DFT results

compound, space group, case, method, remark, isotropic hyperfine constant a of yttrium-89 [MHz], ⁸⁹Y uniaxial hyperfine constant (A∥ − a_iso)/2 [MHz]
cubic Y2O3, Ia-3, "Hf on Y's site, charge 0, spin 1/2, on the Y site with 6 O at a mean 2.28 Å, about C1 symmetry, nucleus: Y with 6 O at 2.27 to 2.36 Å, 3.82 Å from the atom with the most spin", HSE06 hybrid DFT, "hardly checked against measurements for such a metal; the orbital term is left out, and may be large; the isotropic part lacks core polarization", -29.0, -1.36